First-principles data

compound  space group  system  functional  net spin magnetization summed over all In sites [electrons]  net spin magnetization summed over all O sites [electrons]  net spin magnetization summed over all Os sites [electrons]
bixbyite In2O3  Ia-3  Os on In's site, charge +3, spin 1, on the In site with 6 O at a mean 2.19 Å, about C2 symmetry  r2SCAN on HSE06 geometries  0.06  0.71  1.23